crystal, system, theory, remark, mixing energy relative to isostructural B2CTe and B2CSe sheets [meV per atom]
B8C4Te3Se, nanosheet, PBEsol, doubtful: the cell and its end members may not have kept one structure, 8.933